Computed values

With HSE06 hybrid DFT, we obtain for O_i near the a-SiO2/a-InGaZnO4 interface (4.7 Å into amorphous InGaZnO4 from interface 1, bonded to 1 Ga + 1 In + 1 O at charge +2 and to 2 Ga + 2 In at charge -2) (remark: one site in one model; the glass itself may hold the carrier; includes a wider rearrangement of the stack; the defect moves or rebonds away from this site; not converged with the cell's size; this method missed its lab check) a Fermi level above the amorphous InGaZnO4 VBM at which charge states 0 and -2 have equal formation energy of 1.94 eV, a thermodynamic transition level (0/-2), energy below the conduction band minimum of amorphous InGaZnO4 of 0.69 eV, a Fermi level above the amorphous SiO2 VBM at which charge states 0 and -2 have equal formation energy of 2.29 eV and a thermodynamic transition level (0/-2), energy below the conduction band minimum of amorphous SiO2 of 5.18 eV.
With r2SCAN meta-GGA, we obtain for V_O with added N near the a-Al2O3/a-InGaZnO4 interface (6.4 Å from interface 1 on the amorphous InGaZnO4 side) (remark: one site in one model; a metastable level in HSE06; the glass itself may hold the carrier; the passivant doesn't stay bonded at the defect; includes a wider rearrangement of the stack; an unsure charge correction; its depth differs with its charge; the same calculation in HSE06 missed its lab check) a Fermi level above the amorphous InGaZnO4 VBM at which charge states +5 and +4 have equal formation energy of 1.13 eV.